First-principles data

[PBEsol] SrB2PbS6 (R-3): calculated energy band gap = 0.48 eV
[r²SCAN] Ba5Zn6 (P-6m2, no. 187): calculated energy band gap = 0.00 eV
[HSE06] BaAu2P4 (Fddd, no. 70), at a pressure of 4 GPa: calculated energy band gap = 0.72 eV
[HSE06+D3] SnGe2SSe5 (Cm, no. 8): calculated energy band gap = 0.91 eV
[HSE06+D3(BJ)] C10H6Cl2AgI4N2 (P-1, no. 2) (remark: doubtful: the cells may be in different spin or electronic states, so their differences needn't come from the stated change): calculated energy band gap = 0.00 eV
[TM] Mg4BC (P-3m1, no. 164), P-3m1 ordering, 0% unlike pairs: calculated energy band gap = 0.00 eV
[PBEsol] ZnInF6 (R-3), +1.2% uniaxial strain along [0001]: calculated energy band gap = 0.00 eV
[MVS] Lu2Ru2O7 (Fd-3m): calculated energy band gap = 0.00 eV